Calculated properties

- InRuO4 (space group P21/c): r2SCAN mean In Bader volume 11.6 Å3, mean Ru Bader volume 9.9 Å3, mean O Bader volume 12.2 Å3
- Rb2NaNpS4 (space group P2/m, #10): r2SCAN+rVV10 absolute value of the spin moment μS at the Np site (SOC included) 2.19 μ_B, absolute value of the spin moment μS at the S site (SOC included) 0.10 μ_B
- Li6PaO6 (space group R-3m, #166): r2SCAN density of electronic states at εF 0.20 per eV per atom
- TlIF4 (space group C2/c, #15): r2SCAN density of states effective mass for electrons 1.5 m0, conduction-band effective DOS at 300 K 4.7e+19 cm⁻³, energy separation between the two lowest conduction bands 0.10 eV, mh 7.4 m0, mh* (DOS) 7.5 m0, effective valence band density of states (300 K) 5.1e+20 cm⁻³
- Mn4GaAl (space group P-1): r2SCAN second-order elastic constant C44 68.7 GPa, second-order elastic constant C55 33.7 GPa, second-order elastic constant C66 91.5 GPa, second-order elastic constant C14 6.2 GPa, second-order elastic constant C15 -25.0 GPa, second-order elastic constant C16 -2.1 GPa
- Ba2Ca2BiSbS (space group I4mm, #107): r2SCAN+rVV10 shifted to the HSE06 gap n(0) 2.98, optical permittivity ε_opt 8.86, RI at 589 nm 3.83, long-wavelength birefringence 0.176, birefringence at 589 nm 0.142, lowest photon energy with direct absorption coefficient α_dir ≥ 1 μm⁻¹ 1.04 eV
- Fr2MnTe2 (space group Ibam): r2SCAN with spin–orbit coupling MAE per unit volume 0.028 MJ/m³, magneto-crystalline anisotropy energy E_MCA 0.038 meV per magnetic atom
- LaNiPdZn (space group R3m, #160): r2SCAN interband imaginary permittivity ε″ at 3 eV 9.9, interband imaginary permittivity ε″ at 5 eV 4.9